r2SCAN meta-GGA gives LaPd4Al3 (C2/m) (+1% biaxial strain parallel to (0001)) a lattice parameter along the a axis of 7.501 Å, a cell length b of 4.331 Å, a unit-cell edge length c of 9.151 Å, a calculated density of 7.497 g/cm^3, an average nearest-neighbor distance of 2.623 Å and a distance from lanthanum to the closest atom in its first coordination shell of 3.161 Å. GGA-PBEsol gives ZrMn6AlIn3Sn2 (P-6m2) (spins alternating (0001) planes) a lattice parameter along the a axis of 5.284 Å, a unit-cell edge length c of 8.786 Å, a calculated density of 8.049 g/cm^3 and an average nearest-neighbor distance of 2.657 Å. r2SCAN meta-GGA predicts that Au8Ag3 (C2/m) (+1.5% biaxial strain parallel to (001)) has a lattice parameter along the a axis of 9.379 Å, a cell length b of 4.160 Å, a unit-cell edge length c of 10.22 Å, a calculated density of 16.31 g/cm^3, an average nearest-neighbor distance of 2.880 Å and a distance from silver to the closest atom in its first coordination shell of 2.880 Å. r2SCAN+rVV10 gives TiMoReS6 (P3m1) (at 2 GPa) a lattice parameter along the a axis of 3.229 Å, a unit-cell edge length c of 17.41 Å, a calculated density of 5.519 g/cm^3, an average nearest-neighbor distance of 2.397 Å, a distance from titanium to the closest atom in its first coordination shell of 2.391 Å and a maximum first-shell bond length around titanium of 2.410 Å. HSE06 hybrid DFT gives Na3Mn2BiO6 (C2/m) (15 GPa) a lattice parameter along the a axis of 5.545 Å, a cell length b of 9.099 Å, a unit-cell edge length c of 5.542 Å, a calculated density of 6.176 g/cm^3, an average nearest-neighbor distance of 2.018 Å and a distance from sodium to the closest atom in its first coordination shell of 2.159 Å. HSE06 hybrid DFT predicts that Hf2CN4 (P-3m1) (+2% biaxial strain parallel to (0001)) has a lattice parameter along the a axis of 3.591 Å, a unit-cell edge length c of 7.919 Å, a calculated density of 7.979 g/cm^3, an average nearest-neighbor distance of 1.735 Å, a distance from hafnium to the closest atom in its first coordination shell of 2.119 Å and a maximum first-shell bond length around hafnium of 2.128 Å. HSE06 hybrid DFT predicts that magnesium hexafluorotitanate (MgTiF6) (P-31c) (under uniaxial strain of -1.5% in the [0001] direction) has a lattice parameter along the a axis of 5.041 Å, a unit-cell edge length c of 9.063 Å, a calculated density of 3.099 g/cm^3, an average nearest-neighbor distance of 1.884 Å, a distance from magnesium to the closest atom in its first coordination shell of 1.994 Å and a maximum first-shell bond length around magnesium of 1.994 Å. r2SCAN meta-GGA predicts that ordered Cd0.8Zn0.2O (R3m) has a lattice parameter along the a axis of 3.503 Å, a unit-cell edge length c of 43.83 Å, a calculated density of 6.365 g/cm^3, an average nearest-neighbor distance of 2.129 Å, a distance from cadmium to the closest atom in its first coordination shell of 2.187 Å and a maximum first-shell bond length around cadmium of 2.209 Å. r2SCAN meta-GGA predicts that CdHgZn2Te4 (Cm) (-1% biaxial strain parallel to (001)) has a lattice parameter along the a axis of 14.79 Å, a cell length b of 4.432 Å, a unit-cell edge length c of 7.813 Å, a calculated density of 6.272 g/cm^3, an average nearest-neighbor distance of 2.688 Å and a distance from cadmium to the closest atom in its first coordination shell of 2.789 Å. GGA-PBEsol gives Hf3ZrCN2 (R3m) (+4.5% uniaxial strain along [11-20]) a lattice parameter along the a axis of 3.216 Å, a unit-cell edge length c of 31.33 Å, a calculated density of 11.54 g/cm^3, an average nearest-neighbor distance of 2.210 Å, a distance from carbon to the closest atom in its first coordination shell of 2.203 Å and a maximum first-shell bond length around carbon of 2.328 Å. r2SCAN meta-GGA predicts that Pt4S (P-421c) (2.5 GPa) has a lattice parameter along the a axis of 5.172 Å, a unit-cell edge length c of 5.656 Å, a calculated density of 17.84 g/cm^3, an average nearest-neighbor distance of 2.332 Å, a distance from sulfur to the closest atom in its first coordination shell of 2.332 Å and a maximum first-shell bond length around sulfur of 2.581 Å. r2SCAN meta-GGA gives Sc2TaC2 (C2/c) a lattice parameter along the a axis of 5.585 Å, a cell length b of 9.775 Å, a unit-cell edge length c of 5.601 Å, a calculated density of 6.727 g/cm^3, an average nearest-neighbor distance of 2.179 Å and a conventional unit cell angle β of 107.8 °. r2SCAN+rVV10 gives C10H10Br2N2Pd (C2/m) (-2% biaxial strain parallel to (100)) a lattice parameter along the a axis of 7.604 Å, a cell length b of 14.32 Å, a unit-cell edge length c of 5.340 Å, a calculated density of 2.436 g/cm^3, an average nearest-neighbor distance of 1.252 Å and a distance from hydrogen to the closest atom in its first coordination shell of 1.082 Å. HSE06+D3 gives CH4N2Se (Pmc21) a lattice parameter along the a axis of 8.742 Å, a cell length b of 5.698 Å, a calculated density of 2.123 g/cm^3, an average nearest-neighbor distance of 1.160 Å, a distance from selenium to the closest atom in its first coordination shell of 1.866 Å and a maximum first-shell bond length around selenium of 1.868 Å. r2SCAN meta-GGA gives TiVGe2 (Pmm2) (+3% biaxial strain parallel to (100)) a lattice parameter along the a axis of 2.845 Å, a cell length b of 4.225 Å, a unit-cell edge length c of 5.194 Å, a calculated density of 6.493 g/cm^3, an average nearest-neighbor distance of 2.692 Å and a distance from vanadium to the closest atom in its first coordination shell of 2.680 Å. GGA-PBEsol gives FeCo2Ga (P4/mmm) a lattice parameter along the a axis of 3.939 Å, a unit-cell edge length c of 2.891 Å, a calculated density of 9.013 g/cm^3 and an average nearest-neighbor distance of 2.443 Å.